## K$_3$SiTe$_3$ (C2/m, No. 12), neutral V$_{\mathrm{Te}}$ defect (7-fold site), vs. pure elements, 28 atoms/cell
r2SCAN results
E$_f$: 2.3 eV

## CsRb2ScF6 (Fm-3m)
LDA results
formation enthalpy: -3.4 eV atom⁻¹

## Sn$_2$V (I4/mcm, No. 140)
BEEF-vdW results
near-Fermi-level density of states (DOS, window half-width ≈ 0.2 eV): 0.777 states/eV per atom

## Ag$_3$AsO$_4$ (P$\bar{4}$3n, No. 218), Zn$_{\mathrm{Ag}}$ defect, substitution level 1/12
LDA results
remark: doubtful: it includes the strain energy of another functional's geometry
ΔE$_{sub}$: -2.0 eV

## Al$_4$CuAg$_2$ (Imm2, No. 44)
HSE06 results
remark: doubtful: it includes the strain energy of another functional's geometry
formation enthalpy: 0.0 eV atom⁻¹

## FeNi2O4 (Fd-3m)
PBEsol results
remark: doubtful
near-Fermi-level density of states (DOS, window half-width ≈ 0.4 eV): 0.761 states/eV per atom
largest atomic spin magnetic moment: 0.001 μ_B
spin polarization around the Fermi energy: 12.77 %

## ScHf2Rh4Zn (R-3m), Cd substituting for Zn, 1 in 4
PBEsol results
near-Fermi-level density of states (DOS, window half-width ≈ 0.4 eV): 0.556 states/eV per atom

## La2MnIr3 (R-3m), Ag substituting for Ir, 1 in 12
PBEsol results
near-Fermi-level density of states (DOS, window half-width ≈ 0.4 eV): 0.707 states/eV per atom
spin polarization around the Fermi energy: -8.07 %
total spin moment per cell: 11.39 μ_B
largest atomic spin magnetic moment: 2.948 μ_B

## (110)-oriented Rh$_2$MoTi$_3$ surface (P4/mmm, No. 123), d$_{slab}$ = 6.6 Å
LDA results
vacuum work function: 4.2 eV

## (110)-oriented ordered Sn$_{0.25}$Ge$_{0.75}$ surface (I$\bar{4}$2d, No. 122), 4.2-Å-thick slab passivated with hydrogen
r2SCAN results
film thickness t between the outermost non-hydrogen atom centers: 2.172 Å
smallest separation between two non-hydrogen atoms: 2.429 Å

## BiNiHf (Pmma, No. 51)
N12 results
remark: doubtful: the average over energy may be far from the value at the Fermi level itself, and can even change the other way
near-Fermi-level density of states (DOS, window half-width ≈ 0.4 eV): 0.609 states/eV per atom

## Hf2PdSi2 (C2/m), Ge substituting for Si (next to 5 Hf, 3 Pd and 1 Si), 1 in 12
HSE06 results
near-Fermi-level density of states (DOS, window half-width ≈ 0.4 eV): 0.309 states/eV per atom

## (101)-oriented Al$_4$Ti$_2$Hf surface (I4/mmm, No. 139), d$_{slab}$ = 16.6 Å
r2SCAN results
surface energy γ: 1.9 J/m^2

## Pt$_3$Nb$_2$S$_6$Se$_4$ (P3m1, No. 156)
LDA results
near-Fermi-level density of states (DOS, window half-width ≈ 0.4 eV): 0.328 states/eV per atom

## Al8P5Bi3 (Pm)
HLE17 results
CBM effective mass: 0.15 m_0

## Gd2NCl3 (Pbcn), neutral Cl vacancy (8-fold site), 24-atom cell
HSE06 results
remark: doubtful
largest atomic spin magnetic moment: 6.886 μ_B